Compound & Symmetry & System & Functional & Remark & Result & measured \\
\hline
Mo5 cluster adsorbed on clean RuAl(110) & - & unreacted with the surface & DFT-PBEsol & the same calculation in r2SCAN+rVV10 missed its lab check & energy of the heaped or upright form less the flat-lying form 0.43 eV & - \\
amorphous phase of In-Ga-Zn-O with 4:2:3 cation stoichiometry & - & O atom (bonded to 2 In and 2 Zn; 2.72 Å from the defect) at interstitial H (charge -1; as a hydroxyl; nearest metals Zn at 2.3 Å, Zn at 2.3 Å, Zn at 2.5 Å, In at 2.7 Å and In at 3.1 Å) & DFT-r2SCAN & not checked against measurements; a learned potential made the glass; it may ionize in a larger cell; metals trap two of the electrons, and in HSE06 such forms are almost never as stable as charge +1; without the cell's charged background, about 0.2 eV higher per unit of positive charge; with the core hole its sign may differ & initial-state O 1s core-level binding energy shift relative to the O average in the defect-free film 0.40 eV; O 1s binding energy shift in the initial-state approximation, relative to the same atom without the defect -0.10 eV & - \\
Al$_{3}$Ta (tantalum trialuminide) & No. 139 & Ta interstitial (Ta$_{\mathrm{i}}$), D0_22 structure & r²SCAN + transition-state theory with r²SCAN vibrations & this method missed its lab check on diffusion in compounds; its lowest form is Ta on Al's site plus Al interstitial & lg D of the defect itself, ⊥ c, 300 °C, D in cm² s⁻¹ -22.7 & - \\
diamond cubic elemental silicon & - & O-Au pair (O$_{\mathrm{i}}$–Au$_{\mathrm{Si}}$), charge 0, spin 1/2, about Cs symmetry, nucleus: O with 2 Si at 1.62 to 1.63 Å, part of the defect, 3.79 Å from the atom with the most spin & PBEsol on HSE06 geometries & - & isotropic hyperfine parameter a for ¹⁷O 0.45 MHz; electron–nuclear dipolar coupling constant T for ¹⁷O (A∥ = A$_{iso}$ + 2T) 0.06 MHz; nuclear quadrupole coupling constant of ¹⁷O -4.90 MHz; Voronoi atomic spin population ρ 0.004 electrons & - \\
clean W(110) & - & reaction Mo(CO)6 → Mo(CO)5* + CO* at a full inhibitor layer of trimethylamine (bound by NMe3 → C3H8N* + ½ H2; 3.4 per nm²), surface cell area 1.48 nm² & optB88-vdW//r²SCAN+rVV10 & not checked against measurements; other bonds change too; the inhibitors move aside, over an unknown barrier & energy change of reaction from isolated reactants to adsorbed products -3.49 eV & - \\
a-WO$_{3}$ with 4.1 OH/nm² (W native oxide model) & - & tetrakis(dimethylamido)hafnium adsorbed on a full inhibitor layer of trimethoxy(propyl)silane (bound by Si(nPr)(OMe)3 + H* → SiC5H13O2* + CH4O; 2.0 per nm²), less one molecule per cell,, surface cell area 1.46 nm² & transition-state theory on optB88-vdW//r²SCAN+rVV10 & not checked against measurements; one patch of a glass that a learned potential made; with estimated vibrations & activation energy of non-dissociative desorption at 250 °C (Arrhenius) 1.30 eV; log10 of the molecular desorption rate constant in s⁻¹ at 150 °C 3.5; log10 of the molecular desorption rate constant in s⁻¹ at 250 °C 6.5; log10 of the molecular desorption rate constant in s⁻¹ at 350 °C 8.5 & - \\
TiN (titanium(III) nitride) & No. 225 & (301) slab, vicinal to (100), no surface reconstruction & DFT-PBEsol & not checked against measurements & vacuum work function 3.0 eV & TiN (Fm-3m): work function 4.7 eV \\
CH3CCH adsorbed on Si/Ti-terminated C54-TiSi2(131) (axes a < b < c) & - & - & r²SCAN+rVV10//rev-vdW-DF2 & the same calculation in rev-vdW-DF2 missed its lab check on binding energies & harmonic free energy of adsorption at 10 Pa and 200 °C -1.62 eV; harmonic free energy of adsorption at 10 Pa and 300 °C -1.35 eV; harmonic free energy of adsorption at 10 Pa and 400 °C -1.07 eV & - \\
the gas-phase dissociative electron attachment e⁻ + AsH(SiH3) → AsH⁻ + SiH3 & - & - & PBE0-D3(BJ)//ωB97X-D3(BJ) & not checked against measurements & thermodynamic threshold energy at 0 K 1.57 eV & - \\
WSi$_{2}$(s) formation via W(C$_{6}$H$_{6}$)$_{2}$(g) + 2/3 Si$_{3}$H$_{8}$(g) → WSi$_{2}$(s) + 2 C$_{6}$H$_{6}$(g) + 8/3 H$_{2}$(g) & - & - & ωB97M(2) with measured sublimation enthalpies and rev-vdW-DF2's formation energy of the solid & the same calculation in ωB97M-V missed its lab check & ΔH(298 K) of reaction -3.25 eV & - \\
amorphous SiO2 & - & reaction Si-O + H2O → Si-OH + H-O of one molecule with one Si-O bond, at one 1.63 Å bond picked as typical, with the attacked Si bonded to 4 O, and the leaving O to 2 Si at an angle of 126° to the bond & r²SCAN on r²SCAN+rVV10 geometries & the same calculation in r2SCAN+rVV10 missed its lab check on reaction energies; a learned potential made the glass & reaction energy relative to the gas-phase molecule and the pristine glass (negative = exothermic) 0.76 eV & - \\
the reaction SiH2CH3* → SiHCH3* + H* on Si-terminated CoSi2(111) & - & - & harmonic transition-state theory on r²SCAN+rVV10//rev-vdW-DF2 & the same calculation in rev-vdW-DF2 missed its lab check on barriers & log10(k$_{f}$/s⁻¹) at 200 °C 12.7; log10(k$_{f}$/s⁻¹) at 300 °C 12.7; log10(k$_{f}$/s⁻¹) at 400 °C 12.6; log10 of the backward rate constant in site⁻¹ s⁻¹ at 300 °C and unit coverages 7.5 & - \\